With SevenNet-0 (machine-learned potential), we obtain for Cu4Sn2Te5S [P1] a formation energy from the elements of -0.2 eV per atom.

Calculations on a Ni_Rh center in HfZrMoRh [No. 216] (1/8 substitution) with MACE-MPA-0 (machine-learned potential) yield a substitutional energy of 1.1 eV.

Calculations on the (100) surface of BiVO4 [C2] (9.5 Å film) with r2SCAN yield an average nearest-neighbor distance ⟨dNN⟩ of 1.773 Å, a film thickness measured between the outermost atomic centers of 8.446 Å and a minimum atomic pair distance r_min of 1.624 Å.

With HSE06, we obtain for the (110) surface of CrFeSi [F-43m] (13.1 Å film) a calculated energy gap of 0.0 eV.

With HSE06, we obtain for the (10-10) surface of RbAgF2 [R-3m] (3.5 Å film) an E_vac − E_CBM of 2.3 eV.

With PBEsol, we obtain for a Pt_Au center (site 1 of 3) in Sr2MgAu4In3 [No. 21] (1/12 substitution) a substitutional energy of -0.3 eV.

Calculations on a V_Mg (q = 0) center in Ba2MgSeO6 [No. 225] (relative to the pure elements, supercell of 40 atoms) with BLYP (remark: doubtful: it includes the strain energy of another functional's geometry) yield a formation enthalpy of 6.5 eV.

Calculations on an As_S center (site 2 of 3) in Y3CuSiS7 [No. 173] (1/14 substitution) with MACE-MPA-0+D3(BJ) (machine-learned potential) yield a substitutional energy of 2.5 eV.

With HSE06, we obtain for a (10-10)-oriented Ti2GaN surface [No. 194] (film thickness 12.9 Å) a calculated energy gap of 0.0 eV.

With PBEsol, we obtain for the (100) surface of Pd4AgSn [C2/m] (16.8 Å film) a specific surface energy of 1.7 J m⁻².

With PET-OMat-S (machine-learned potential), we obtain for La2YSb2 [No. 127] a single-crystal elastic constant C44 of 42.65 GPa, a Hill-averaged Poisson ratio of 0.241, a polycrystalline P-wave velocity of 3.897 km/s, a transverse elastic wave velocity in the polycrystal of 2.277 km/s and a Debye temperature from elastic constants of 237.6 K.

Calculations on a S_Cl center in a sheet of InAlCl6 (1/24 substitution) with BLYP yield a calculated gap between the highest occupied and lowest unoccupied levels of 0.826 eV.